Q: What does hybrid DFT (HSE06) give for InAl3PSb3 in #160 (uniaxial [11-20] strain of -2%)?
A: The calculated bandgap is 0.94 eV.

Task: estimate the DFT-PBEsol result for CaSnTe2 in #12.
Answer: calculated bandgap 0.21 eV

Task: estimate the vdW-DF2 result for ScIn3O6 in #31.
Answer: mean atomic volume 12.9 Å^3/atom

Q: What does r²SCAN+D3(BJ) give for alpha-beryllium oxide (uniaxial [1-100] strain of +2%)?
A: The minimum optical phonon frequency ω_min at the Γ point (imaginary modes negative) is 339.2 cm^-1, the mean high-frequency relative permittivity is 2.949 and the static refractive index n(0) averaged over directions is 1.717.
As measured, unstrained BeO (hexagonal, P63mc) has a refractive index of 1.72 (at 589 nm). As measured, unstrained BeO (wurtzite, P63mc) has an electronic permittivity of 3.

Task: estimate the hybrid DFT (HSE06) result for SrZnInAl2 in #44.
Answer: enthalpy of formation -0.30 eV/atom

Task: estimate the DFT-PBEsol result for RbFeO3 in #166.
Answer: enthalpy of formation -1.31 eV/atom

Task: estimate the DFT (r2SCAN) result for GaAl5PAs5 in #156 ((0001) biaxial strain, ε = -1.2%).
Answer: mean atomic volume 22.0 Å^3/atom

Q: What does DFT (r2SCAN) give for Nb6MoRh in Cmmm?
A: The bulk resistivity at room temperature is 11.8 micro-ohm cm.

Q: What does DFT (r2SCAN) give for NbPt in #38 (+1% [001] uniaxial strain, lateral dimensions fixed)?
A: The minimum optical phonon frequency ω_min at the Γ point (imaginary modes negative) is 75.58 cm^-1.

Task: estimate the DFT-PBEsol result for Sr3Ti2PbO9 in #164.
Answer: harmonic mean of the directional hole effective masses 1.131 m_e

Task: estimate the hybrid DFT (HSE06) result for LaSc2Ni in P4/mmm.
Answer: enthalpy of formation -0.19 eV/atom

Task: estimate the DFT-PBEsol result for NiP in Cmcm (remark: doubtful: the average over energy may be far from the value at the Fermi level itself, and can even change the other way).
Answer: density of states within about 0.2 eV of the Fermi energy 0.422 states/eV per atom

Q: What does DFT-PBEsol give for NbRhPtPd in #119 (lattice fixed to that of NbRhPtCu)?
A: The in-plane ρ_0 × λ (⊥ c) is 13.75 10⁻¹⁶ Ω m² and the ρ_0 × λ (∥ c) is 9.396 10⁻¹⁶ Ω m².

Task: estimate the DFT-PBEsol result for In2Al2P3As in #160.
Answer: mean atomic volume 23.4 Å^3/atom

Task: estimate the MACE-MPA-0 (machine-learned potential) result for Co2MnNiB2 in Fmm2.
Answer: minimum optical phonon frequency ω_min at the Γ point (imaginary modes negative) 138.3 cm^-1

Q: What does DFT (r2SCAN) give for RbKAuBi in #40?
A: The electron band mass is 0.25 m_e.

Task: estimate the hybrid DFT (HSE06) result for Co4Ni3Pt3Cu2 in #139.
Answer: density of states within about 0.4 eV of the Fermi energy 0.371 states/eV per atom, spin polarisation in the vicinity of the Fermi level -49.61 %, max. atomic spin moment m_s 2.341 μ_B and Co2Pt3Cu–Co2Ni3Cu mixing energy (P4/mmm endmembers as reference) -56.06 meV per atom

Q: What does MACE-MPA-0 (machine-learned potential) give for LaAgIn3 in #107?
A: The mean atomic volume is 26.1 Å^3/atom.

Q: What does hybrid DFT (HSE06) give for 2H-SiC in P63mc?
A: The calculated bandgap is 3.24 eV.
In the lab, SiC (P63mc) shows a band gap of 3.2 eV (2H).

Task: estimate the HSE12s result for CdAg in #141 (lattice fixed to that of AuAg).
Answer: calculated bandgap 0.00 eV
As measured, unstrained CdAg (Pm-3m) has a band gap of 0 eV (metallic, no gap).

Task: estimate the hybrid DFT (HSE06) result for CZTS in #112.
Answer: calculated bandgap 1.29 eV

Task: estimate the DFT-PBEsol result for Ir4Co in #166.
Answer: single-crystal elastic constant C13 167.6 GPa, single-crystal elastic constant C33 670.3 GPa, single-crystal elastic constant C44 190.0 GPa, max. atomic spin moment m_s 1.516 μ_B, Hill-averaged Poisson ratio 0.241 and longitudinal wave velocity of the polycrystalline aggregate 5.599 km s⁻¹

Q: What does DFT (r2SCAN) give for Cd3ZnSe4 in #115?
A: The minimum optical phonon frequency ω_min at the Γ point (imaginary modes negative) is 37.69 cm^-1, the average lattice thermal conductivity at 300 K is 5.426 W m⁻¹ K⁻¹, the lattice contribution to the thermal conductivity normal to the c axis at 300 K is 5.666 W m⁻¹ K⁻¹, the κ_L,c(300 K) is 4.948 W m⁻¹ K⁻¹ and the direction-averaged lattice contribution to the thermal conductivity at 300 K with every element isotopically pure is 5.533 W m⁻¹ K⁻¹.

Q: What does DFT (r2SCAN) give for Ca2AgSi in #225?
A: The mean atomic volume is 23.8 Å^3/atom.